Simulation summary

We ran HSE06 ΔSCF on r²SCAN+rVV10 geometries on a C atom (in C5H5Ru; bonded to H, 2 C and Ru; one of 5 alike) of the adsorbed product of the step N-H* + RuCp2 → N-Ru(C5H5)* + CpH on β-Si3N4(0001) with 6.0 NH2 and 6.0 NH per nm² (coverage 0.67 per nm²) (remark: not checked against measurements; the product may have lower forms) and found that its core-level C 1s binding-energy shift (relative to C bonded to H, 2 C and Ru in gaseous RuCp2) is -1.09 eV.
When a C atom (bonded to H, C and S; one of 2 alike) of intact adsorbed thiophene on hydroxylated monoclinic HfO2(-111), with 2.3 terminal OH and 2.3 bridging OH per nm² (coverage 0.76 per nm²) is calculated with HSE06 ΔSCF on r²SCAN+rVV10 geometries (remark: not checked against measurements), the core-level C 1s binding-energy shift (relative to C bonded to H, C and S in gaseous thiophene) is -0.63 eV.
When a C atom (in a molecule with no bond to the surface; bonded to 2 H, O and C; one of 3 alike) of intact adsorbed (3-aminopropyl)triethoxysilane on non-crystalline SiO2 carrying 4.1 Si-CH3 terminations per nm² of surface (coverage 0.69 per nm²) is calculated with HSE06 ΔSCF on r²SCAN+rVV10 geometries (remark: not checked against measurements; one small patch, and a learned potential made the glass), the core-level C 1s binding-energy shift (relative to C bonded to 2 H, O and C in gaseous APTES) is -0.19 eV.
We ran PBEsol ΔSCF on r²SCAN+rVV10 geometries on a C atom (bonded to H, C and S; one of 2 alike) of intact adsorbed thiophene on p(2×1)-O/Mo(110) (0.5 ML, threefold hollow) (coverage 0.89 per nm²) (remark: not checked against measurements) and found that its core-level C 1s binding-energy shift (relative to C bonded to H, C and S in gaseous thiophene, after adding the adsorbate-free surface's work function) is -1.15 eV.
When a C atom (bonded to 3 Si at 1.81 to 1.85 Å; 1.6 Å from the defect's centre; 0.9 Å into the 4H-SiC from the interface at the C face (000-1) of 4H-SiC) at interstitial H (charge -1; 0.7 Å into the amorphous SiO2 from the interface at the C face (000-1) of 4H-SiC) in a stack of nitrided SiO2 on the 4H-SiC{0001} faces is calculated with HSE06 ΔSCF (remark: atoms' shifts narrowly missed their lab check; one small model of the interface; the H stays a proton, with its electrons on the stack's own atoms), the ΔBE (C 1s, same atom, with defect minus without) is -3.85 eV.
We ran HSE06 ΔSCF on r²SCAN+rVV10 geometries on a C atom (in C2H5; bonded to 2 H and C, and to Si of the surface) of reacted C2H4 (turned into C2H5 (with H from the slab, on Si)) on Si(100)-(2×1):H with H–Si–Si–H dimers (coverage 0.85 per nm²) (remark: not checked against measurements; other products may be lower) and found that its ΔE_B(C 1s) relative to C coordinated by 2 H and one C in C2H4 gas is -2.07 eV.
When a C atom (in C2H5S; bonded to 3 H and C) of reacted EtSH (split into C2H5S (on Co) and H (on Co)) on bare (0001)-oriented cobalt surface (coverage 1.19 per nm²) is calculated with RPBE ΔSCF on r²SCAN+rVV10 geometries (remark: not checked against measurements; other products may be lower; the hole is probably overscreened in this small cell), the core-level C 1s binding-energy shift (relative to C bonded to 3 H and C in gaseous EtSH, after adding the adsorbate-free surface's work function) is -1.22 eV.
We ran PBEsol ΔSCF on r²SCAN+rVV10 geometries on a C atom (bonded to H, O and 2 C) of intact adsorbed iPrOH on bare AlN (10-10) substrate (coverage 1.08 per nm²) (remark: not checked against measurements; at best metastable, as a reacted form is lower) and found that its core-level C 1s binding-energy shift (relative to C bonded to H, O and 2 C in gaseous iPrOH) is -0.07 eV.
We ran RPBE ΔSCF on r²SCAN+rVV10 geometries on a C atom (in C2H5S; bonded to 3 H and C) of reacted EtSH (split into C2H5S (on Si) and H (on Si)) on NiSi(010) (clean surface, Pnma indexing, b = shortest axis) (coverage 0.89 per nm²) (remark: not checked against measurements; the thin slab distorts; the surface is metastable, as it has a lower form; other products may be lower) and found that its core-level C 1s binding-energy shift (relative to C bonded to 3 H and C in gaseous EtSH, after adding the adsorbate-free surface's work function) is -1.13 eV.
We ran r²SCAN ΔSCF on r²SCAN+rVV10 geometries on a C atom (bonded to 3 H and Al) of intact adsorbed AlMe2Cl on bare C54-TiSi2(001) (coverage 0.64 per nm²) (remark: not checked against measurements; the thin slab distorts; the surface is metastable, as it has a lower form; at best metastable, as a reacted form is lower) and found that its C 1s core-level shift with respect to C bound to 3 H and Al in gaseous dimethylaluminum chloride, after addition of the adsorbate-free surface work function is -2.37 eV, its initial-state part of the C 1s shift (relative to C bonded to 3 H and Al in gaseous AlMe2Cl, after adding the adsorbate-free surface's work function) is -0.49 eV and its final-state (screening) part of the C 1s shift (relative to C bonded to 3 H and Al in gaseous AlMe2Cl, after adding the adsorbate-free surface's work function) is -1.88 eV.
When a C atom (bonded to 2 C and N) of intact adsorbed aniline on bare (111)-oriented aluminum surface (coverage 0.91 per nm²) is calculated with r²SCAN ΔSCF on r²SCAN+rVV10 geometries (remark: not checked against measurements), the core-level C 1s binding-energy shift (relative to C bonded to N and 2 C in gaseous aniline, after adding the adsorbate-free surface's work function) is -1.15 eV, the initial-state part of the C 1s shift (relative to C bonded to N and 2 C in gaseous aniline, after adding the adsorbate-free surface's work function) is 1.40 eV and the final-state (screening) part of the C 1s shift (relative to C bonded to N and 2 C in gaseous aniline, after adding the adsorbate-free surface's work function) is -2.55 eV.
We ran PBEsol ΔSCF on r²SCAN+rVV10 geometries on a C atom (in C8H10O2Ru; bonded to O and Ru, and to 3 Ru of the surface; one of 2 alike) of the adsorbed product of the step Ru(dmbd)(CO)3 → Ru(dmbd)(CO)2* + CO* (dmbd = 2,3-dimethylbutadiene) on Ru(0001)-(2×2) with 0.25 ML of O in hcp sites (coverage 0.99 per nm²) (remark: not checked against measurements; the product may have lower forms) and found that its shift in carbon 1s binding energy, after adding the work function of the surface without adsorbates, from that of carbon bonded to oxygen and ruthenium in Ru(dmbd)(CO)3 vapor is -2.15 eV.
We ran r²SCAN ΔSCF on r²SCAN+rVV10 geometries on a C atom (bonded to H, 2 C and Zr; one of 5 alike) of intact adsorbed ZrCp(NMe2)3 on bare TiN (100) substrate (coverage 0.86 per nm²) (remark: not checked against measurements; the hole is probably overscreened in this small cell; a charge-transfer final state, so the main line may lie higher) and found that its core-level C 1s binding-energy shift (relative to C bonded to H, 2 C and Zr in gaseous ZrCp(NMe2)3, after adding the adsorbate-free surface's work function) is -1.70 eV and its final-state (screening) part of the C 1s shift (relative to C bonded to H, 2 C and Zr in gaseous ZrCp(NMe2)3, after adding the adsorbate-free surface's work function) is -1.89 eV.
When a C atom (bonded to 3 H and C; C-C 1.53 Å; 0.3 Å below the adsorbate-free surface's top heavy atom) of intact adsorbed GaEt3 on bare, unpassivated amorphous InGaZnO4 (coverage 0.86 per nm²) is calculated with PBEsol ΔSCF on r²SCAN+rVV10 geometries (remark: not checked against measurements; one small patch, and a learned potential made the glass; partly dissociated, with a bond stretched by over 18%; at best metastable, as a reacted form is lower), the C 1s core-level shift with respect to C bound to 3 H and one C in gas-phase triethylgallium is -0.18 eV.
We ran PBEsol ΔSCF on r²SCAN+rVV10 geometries on a C atom (in CH3; bonded to 3 H, and to Ge of the surface) of reacted GaMe3 (split into C2H6Ga (on Ge) and CH3 (on Ge)) on Ge(100)-p(2×2) (clean, buckled dimers) (coverage 0.78 per nm²) (remark: not checked against measurements; other products may be lower) and found that its C 1s core-level shift relative to C bonded to 3 H and Ga in gas-phase GaMe3 is -1.08 eV.
When a C atom (in C13H17HfO; bonded to 3 C) of the adsorbed product of the step O-H* + Hf(MeCp)2Me(OMe) → O-Hf(MeCp)2(OMe)* + CH4 on (0001)-oriented α-Al2O3 with its surface hydroxylated to 15.3 bridging OH per nm² (coverage 0.73 per nm²) is calculated with HSE06 ΔSCF on r²SCAN+rVV10 geometries (remark: not checked against measurements; the product may have lower forms), the core-level C 1s binding-energy shift (relative to C bonded to 3 C and Hf in gaseous Hf(MeCp)2Me(OMe)) is -2.74 eV.